We ran optB88-vdW on Sc3AsTe (space group P21/m) and found that its density of states within about 0.4 eV of the Fermi level is 0.849 states/eV per atom.

When a V2NAs(11-20) slab (space group P63/mmc) (6.1 Å film) is calculated with DFT-r2SCAN, the mean distance to the nearest neighbour is 2.085 Å, the distance between the film's outermost nuclei is 5.452 Å and the shortest distance between two atoms is 1.915 Å.

We ran DFT-r2SCAN on the neutral Ag vacancy (V_Ag) (next to 3 S and 1 Se) in Ag2TeS2Se (space group Cc) (48-atom cell) and found that its mean outward shift of the defect site's first shell of neighbours is -0.035 Å and its largest shift of a host atom is 0.123 Å.

We ran HISS+SOC on the (100) surface of PbSe2 (space group I4/mcm) (6.4 Å film) and found that its electron affinity is 5.04 eV.